DFT results

formula; case; method; remark; ¹⁷O C_Q [MHz]; η_Q
am-InGaZnO₄; "O atom (bonded to 2 Ga and 1 Zn; 3.38 Å from the defect) at interstitial H (charge +1; as a hydroxyl; nearest metals Ga at 2.4 Å, In at 2.6 Å, Ga at 2.8 Å, Ga at 2.9 Å and Zn at 3.0 Å)"; DFT-r2SCAN; "such values missed their lab check; a learned potential made the glass; includes a lasting rearrangement of the glass"; 5.82; 0.12